First-principles data

Formula  System  Method  Remark  Result
a-In-Ga-O (cation ratio In:Ga = 2:1)  O atom (bonded to 4 In at 2.08 to 2.28 Å), defect-free, quenched sample 1  r²SCAN  such values missed their lab check; a learned potential made the glass  electric quadrupole coupling constant C_Q of the O-17 nucleus -2.38 MHz; quadrupole asymmetry parameter η 0.46
amorphous InGaZnO4 of low density (5.24 g/cm³)  O atom (neighbours Ga at 1.80 Å (which has 3 O), Zn at 1.93 Å (4 O), Zn at 1.95 Å (4 O); 2.88 Å from the defect) at an O vacancy holding two H (charge 0; as two H on metals; the missing O was bonded to 2 Ga and 1 Zn; nearest metals Ga at 1.7 Å, Ga at 1.9 Å, Zn at 3.4 Å, In at 3.9 Å and Ga at 4.1 Å)  r²SCAN  such values missed their lab check; a learned potential made the glass  electric quadrupole coupling constant C_Q of the O-17 nucleus -4.94 MHz; quadrupole asymmetry parameter η 0.83
amorphous In-Ga-Zn-O (In:Ga:Zn = 2:1:1)  O atom (bonded to 1 In, 1 Ga and 2 Zn; to 1 In and 2 Zn without the defect; 3.73 Å from the defect) at interstitial H (charge -1; as H on metal; nearest metals In at 1.8 Å, Zn at 1.9 Å, Zn at 1.9 Å, Zn at 2.3 Å and Ga at 3.2 Å)  LAK on r2SCAN geometries  such values missed their lab check; a learned potential made the glass; usually not the lowest form at this charge  electric quadrupole coupling constant C_Q of the O-17 nucleus 2.81 MHz
amorphous In-Ga-Zn oxide (In:Ga:Zn = 10:1:1)  O atom (bonded to 4 In; 2.79 Å from the defect) at an O vacancy holding one H (charge -1; as H on metal; the missing O was bonded to 2 In and 1 Ga; nearest metals Ga at 2.0 Å, In at 2.7 Å, In at 3.0 Å, In at 3.1 Å and In at 3.4 Å)  LAK on r2SCAN geometries  such values missed their lab check; a learned potential made the glass; it may ionize in a larger cell; metals trap two of the electrons, and in HSE06 such forms are almost never as stable as charge +1; includes a lasting rearrangement of the glass  electric quadrupole coupling constant C_Q of the O-17 nucleus -2.79 MHz
amorphous In-Ga-Zn-O (In:Ga:Zn = 5:1:6)  O atom (bonded to 1 Ga and 3 Zn; 3.48 Å from the defect) at interstitial H (charge +1; as a hydroxyl; nearest metals Zn at 2.3 Å, Zn at 2.5 Å, In at 2.5 Å, In at 2.7 Å and In at 2.9 Å)  r²SCAN  such values missed their lab check; a learned potential made the glass  electric quadrupole coupling constant C_Q of the O-17 nucleus -3.29 MHz; quadrupole asymmetry parameter η 0.57
amorphous In-Ga-Zn-O (In:Ga:Zn = 1:1:2)  O atom (bonded to 1 In, 1 Ga and 1 Zn at 1.82 to 2.25 Å), defect-free, quenched sample 5  r²SCAN  such values missed their lab check; a learned potential made the glass  electric quadrupole coupling constant C_Q of the O-17 nucleus 5.56 MHz; quadrupole asymmetry parameter η 0.35
a-In-Zn-O (cation ratio In:Zn = 1:1)  O atom (bonded to 2 In and 2 Zn; 3.70 Å from the defect) at interstitial H (charge +1; as a hydroxyl; nearest metals Zn at 2.4 Å, In at 2.5 Å, Zn at 2.6 Å, In at 2.7 Å and Zn at 2.7 Å)  LAK on r2SCAN geometries  such values missed their lab check; a learned potential made the glass; includes a lasting rearrangement of the glass  electric quadrupole coupling constant C_Q of the O-17 nucleus -1.50 MHz
amorphous In-Ga-Zn-O (In:Ga:Zn = 1:2:1)  O atom (bonded to 2 In and 1 Ga at 1.82 to 2.08 Å), defect-free, quenched sample 3  r²SCAN  such values missed their lab check; a learned potential made the glass  electric quadrupole coupling constant C_Q of the O-17 nucleus 4.92 MHz; quadrupole asymmetry parameter η 0.20
amorphous In-Ga-Zn oxide (In:Ga:Zn = 2:1:2)  O atom (bonded to 2 In and 2 Zn; 3.14 Å from the defect) at an O vacancy (charge 0; the missing O was bonded to 3 In; nearest metals In at 1.8 Å, In at 1.9 Å, In at 2.5 Å, In at 3.2 Å and Zn at 3.5 Å)  r²SCAN  such values missed their lab check; a learned potential made the glass  electric quadrupole coupling constant C_Q of the O-17 nucleus -1.96 MHz; quadrupole asymmetry parameter η 0.34
amorphous In-Ga-Zn-O (In:Ga:Zn = 3:1:2)  O atom (bonded to 3 In and 1 Zn; 3.17 Å from the defect) at an O vacancy holding one H (charge +1; as H on metal; the missing O was bonded to 4 In; nearest metals In at 2.1 Å, In at 2.3 Å, In at 2.3 Å, In at 2.5 Å and Ga at 3.5 Å)  HSE06 on r2SCAN geometries  such values missed their lab check; a learned potential made the glass  electric quadrupole coupling constant C_Q of the O-17 nucleus -2.02 MHz
a-In-Zn-O (cation ratio In:Zn = 1:3)  O atom (bonded to 1 In and 3 Zn at 2.00 to 2.20 Å), defect-free, quenched sample 2  LAK on r2SCAN geometries  such values missed their lab check; a learned potential made the glass  electric quadrupole coupling constant C_Q of the O-17 nucleus 4.23 MHz
amorphous In-Ga-Zn-O (In:Ga:Zn = 5:1:3)  O atom (bonded to 2 In and 2 Zn at 1.98 to 2.20 Å), defect-free, quenched sample 1  r2SCAN with semicore states  such values missed their lab check; a learned potential made the glass  electric quadrupole coupling constant C_Q of the O-17 nucleus 2.42 MHz
amorphous form of In2O3  O atom (neighbours In at 2.07 Å (which has 4 O), In at 2.11 Å (5 O), In at 2.17 Å (6 O); 2.59 Å from the defect) at an O vacancy holding one H (charge +1; as H on metal; the missing O was bonded to 3 In; nearest metals In at 1.9 Å, In at 2.3 Å, In at 2.4 Å, In at 3.4 Å and In at 4.0 Å)  LAK on r2SCAN geometries  such values missed their lab check; a learned potential made the glass  electric quadrupole coupling constant C_Q of the O-17 nucleus 5.62 MHz; quadrupole asymmetry parameter η 0.54
amorphous In-Ga-Zn-O (In:Ga:Zn = 1:1:4)  O atom (bonded to 1 Ga and 2 Zn; 3.26 Å from the defect) at an O vacancy holding two H (charge +2; as one H on metal and a hydroxyl; the missing O was bonded to 1 In and 3 Zn; nearest metals Zn at 1.9 Å, Zn at 2.0 Å, Zn at 2.4 Å, In at 2.6 Å and Ga at 3.1 Å)  LAK on r2SCAN geometries  such values missed their lab check; a learned potential made the glass  electric quadrupole coupling constant C_Q of the O-17 nucleus 4.32 MHz
amorphous Ga-Zn oxide (Ga:Zn = 1:1)  O atom (neighbours Ga at 1.85 Å (which has 4 O), Ga at 1.87 Å (4 O), Zn at 2.00 Å (3 O), Zn at 2.43 Å (4 O); 3.48 Å from the defect) at an O vacancy (charge 0; the missing O was bonded to 2 Ga and 1 Zn; nearest metals Ga at 1.4 Å, Zn at 1.8 Å, Ga at 2.1 Å, Ga at 3.3 Å and Zn at 3.3 Å)  HSE06 on r2SCAN geometries  such values missed their lab check; a learned potential made the glass; the sign means little, as η is near 1  electric quadrupole coupling constant C_Q of the O-17 nucleus 3.53 MHz; quadrupole asymmetry parameter η 0.90
amorphous In-Ga-Zn oxide (In:Ga:Zn = 1:3:2)  O atom (bonded to 2 Ga and 1 Zn at 1.82 to 2.00 Å) (the higher in coupling of 2 such), defect-free, quenched sample 7  r²SCAN  such values missed their lab check; a learned potential made the glass  electric quadrupole coupling constant C_Q of the O-17 nucleus 5.66 MHz; quadrupole asymmetry parameter η 0.39